Computed values

C at the Σ19 (116)[1-10] symmetric tilt grain boundary in bcc W, interstitial, 1.62 solute atoms per nm² | r2SCAN | shortest C–W interatomic distance: 2.18 Å | Q_Bader of solute C: -1.62 e | increase in normal expansion over the pure, solute-free grain boundary: 0.00 Å